Calculated properties

An O atom (bonded to 3 Ga at 1.84 to 1.89 Å) in amorphous Ga-Zn mixed oxide with a molar Ga-to-Zn ratio of 5:1 (quenched sample no. 6, free of defects) was studied in r²SCAN (remark: such values missed their lab check; a learned potential made the glass), where its NQCC C_Q for ¹⁷O equals 6.12 MHz and its electric-field-gradient (EFG) asymmetry η equals 0.18.

Within PBEsol ΔSCF on r2SCAN+rVV10 geometries, a Mo atom (bonded to 6 F, and to P of the surface) of intact adsorbed MoF6 on bare InP(110) surface (0.68 nm⁻² coverage) (remark: not checked against measurements; less sure, as electrons probably drifted into a level that the hole pulls down; less sure for a transition metal in a compound) is found to have a XPS chemical shift of Mo 3d5/2 vs. Mo bonded to 6 F in MoF6(g) of -5.59 eV.

the reaction ScBr* + H* → Sc* + HBr* on Sc/Si-terminated ScSi(010) (axes c < a < b) was studied in r2SCAN+rVV10//rev-vdW-DF2 (remark: this method puts whole depositions too far uphill), where its energy of reaction with all species adsorbed separately equals 3.46 eV.

Within transition-state theory on RPBE//r2SCAN+rVV10, the etch step (*Ge)GeH(OH)2 + HCl(g) → *GeH + GeHCl(OH)2(g) (HCl breaking the last Ge-Ge back bond) on H-terminated Ge(111) (one H per surface Ge atom) (1.25 nm² surface cell) (remark: r2SCAN+rVV10 missed its lab check on barriers) is found to have a decadic logarithm of the barrier-crossing frequency per vacant site in s⁻¹ from the gas at 1 Torr and 25 °C of -23.5, a decadic logarithm of the barrier-crossing frequency per vacant site in s⁻¹ from the gas at 1 Torr and 250 °C of -12.4 and a decadic logarithm of the barrier-crossing frequency per vacant site in s⁻¹ from the gas at 1 Torr and 600 °C of -6.5.

Within harmonic transition-state theory on optB88-vdW//rev-vdW-DF2, the reaction MoO2(acac)2* → MoO2(acac)* + acac* on Mo(321) precovered with 5.4 CH3 per nm² (1.67 nm² cell, acac: acetylacetonate) (remark: the same calculation in rev-vdW-DF2 missed its lab check on clean surfaces' barriers; the layer rearranges into a higher form than its reference, and a lower one may exist; the barrier may be far too high, as the path may not begin at the reactant's lowest pose; the search may have missed a lower arrangement of the layer; DFT didn't follow the whole path; may be too fast, as any rise to the separated fragments isn't counted) is found to have a 200 °C forward rate constant, log10(k/s⁻¹) of -0.8, a 300 °C forward rate constant, log10(k/s⁻¹) of 1.6 and a 400 °C forward rate constant, log10(k/s⁻¹) of 3.3.

Within r²SCAN, a Ga atom (bonded to 5 O; 2.01 Å from the defect) at an O vacancy (charge +2; the missing O was bonded to 2 In and 1 Ga; nearest metals Ga at 2.0 Å, In at 2.3 Å, In at 2.5 Å, Ga at 2.7 Å and In at 3.0 Å) in amorphous In-Ga oxide (In:Ga = 2:1) (remark: such values missed their lab check; a learned potential made the glass) is found to have a gallium-71 quadrupolar coupling C_Q of 16.9 MHz and an electric-field-gradient (EFG) asymmetry η of 0.38.

An In atom (bonded to 5 O; 2.99 Å from the defect) at an O vacancy (charge +2; the missing O was bonded to 2 In and 2 Zn; nearest metals In at 1.8 Å, Zn at 2.0 Å, Zn at 2.3 Å, In at 3.0 Å and Ga at 3.3 Å) in amorphous In-Ga-Zn oxide (In:Ga:Zn = 2:3:1) was studied in r²SCAN (remark: such values missed their lab check, which had only other elements; a learned potential made the glass), where its ¹¹⁵In C_Q equals -317 MHz and its electric-field-gradient (EFG) asymmetry η equals 0.48.

Within rev-vdW-DF2, the reaction Al(iPr-amd)Cl2* → Al(iPr-amd)Cl* + Cl* on Al/Cu-terminated θ-CuAl2(101) (iPr-amd: N,N'-diisopropylacetamidinate) (remark: this method puts whole depositions too far uphill) is found to have an energy of reaction with all species adsorbed separately of -0.26 eV.

Within r2SCAN ΔSCF on r2SCAN+rVV10 geometries, a surface Co atom (bonded to H and 7 Si, and to C of the adsorbate; 0.4 Å below the adsorbate-free surface's top heavy atom) beside reacted InMe3 (split into CH3In (on Co and Si), CH3 (on Co and Si) and CH3 (on Si)) on Si-terminated bare CoSi2(111) surface (outermost trilayer Si-Co-Si) (0.91 nm⁻² coverage) (remark: its lab check passed, but had no case like this; its calibration, in a metal, may not carry over; other products may be lower) is found to have a Co 2p3/2 BE (vs. E_F, one-point calibration to experiment) of 778.39 eV.

the aqueous species Cu(C6H4N3)2⁻ (linear, singlet, ligand bound by 2 ring N; ligand, in any protonation state: benzotriazole) was studied in B3LYP-D4/C-PCM with no outer waters, where its ZPVE equals 499.7 kJ mol⁻¹ and its number of atoms directly bonded to the copper atom equals 2.

OH adsorbed on Rh(111) precovered with 2.5 Me-amd per nm² (1.57 nm² cell, Me-amd: N,N'-dimethylacetamidinate) was studied in optB88-vdW//rev-vdW-DF2 (remark: the same calculation in rev-vdW-DF2 missed its lab check on clean surfaces; the clean surface's cell may differ in width), where its ΔΔE_ads vs. clean surface (positive = weaker binding) equals -0.08 eV.

Vacancy-assisted Hf migration in tantalum mononitride (space group P-6m2, no. 187) (occupying the Ta lattice site, associated with a missing Ta atom) was studied in PBEsol on r2SCAN geometries (remark: not checked against measurements; activation energies built on it missed their lab check), where its in-plane migration barrier, (001) plane equals 3.83 eV, its E_m (3D), upper bound equals 3.98 eV and its E_saddle,max (solute hops) − E_min (solute–vacancy pair) equals 3.04 eV.

Within ωB97X-D3(BJ), the gas-phase protolysis CoCl2 + CH3OH → Co(CH3O)Cl + HCl is found to have a bond length r(Co–Cl) (reactant 1, reacting bond) of 2.09 Å, a Mayer bond order in reactant 1 of the Co–Cl bond involved in the reaction of 1.13, a Hirshfeld charge q_Co in reactant 1 of 0.44 e, a H–O interatomic distance for the bond undergoing reaction in the second reactant of 0.96 Å and a Mayer bond order in reactant 2 of the H–O bond involved in the reaction of 0.98.

Within r2SCAN ΔSCF on r2SCAN+rVV10 geometries, a C atom (bonded to 3 H and N; one of 4 alike) of intact adsorbed W(NtBu)2(NMe2)2 on bare Ir(111) slab (0.63 nm⁻² coverage) (remark: not checked against measurements) is found to have a core-level C 1s binding-energy shift (relative to C bonded to 3 H and N in gaseous W(NtBu)2(NMe2)2, after adding the adsorbate-free surface's work function) of -0.43 eV, an initial-state part of the C 1s shift (relative to C bonded to 3 H and N in gaseous W(NtBu)2(NMe2)2, after adding the adsorbate-free surface's work function) of 1.59 eV and a final-state (screening) part of the C 1s shift (relative to C bonded to 3 H and N in gaseous W(NtBu)2(NMe2)2, after adding the adsorbate-free surface's work function) of -2.02 eV.

Within r²SCAN, an O atom (bonded to 2 Ga and 1 Zn; 3.11 Å from the defect) at interstitial H (charge -1; as a hydroxyl; nearest metals Ga at 2.5 Å, Ga at 2.7 Å, Ga at 3.1 Å, Ga at 3.3 Å and Ga at 3.3 Å) in amorphous Ga-Zn mixed oxide with a molar Ga-to-Zn ratio of 2:1 (remark: such values missed their lab check; a learned potential made the glass; metals trap two of the electrons; includes a lasting rearrangement of the glass) is found to have a NQCC C_Q for ¹⁷O of 4.28 MHz and an electric-field-gradient (EFG) asymmetry η of 0.51.

Within DD-PBE0 on HSE06 geometries, a defect pair of N replacing O and Na replacing Mg in magnesia (space group Fm-3m, no. 225) (charge +1, spin 1/2, about Cs symmetry, nucleus: Na with 5 O at 2.20 to 2.23 Å and 1 N at 2.70 Å, part of the defect, 2.7 Å from the atom with the most spin) (remark: this charge is never the stable one; the isotropic part lacks core polarization) is found to have an isotropic ²³Na HFCC of -1.00 MHz and an anisotropic ²³Na hyperfine constant b (A∥ = a + 2b) of 0.61 MHz.